[DFT-PBEsol] LiAlO2 (space group I41/amd), neutral Al vacancy, 40-atom cell: net magnetic moment of the simulation cell (spin only) = 3 μB, maximum local spin moment = 0.358 μB
[DFT-r2SCAN] Tl3TaS4 (space group I-43m), Mo substituting for Ta, 1 in 4: net magnetic moment of the simulation cell (spin only) = 0.998 μB, maximum local spin moment = 0.751 μB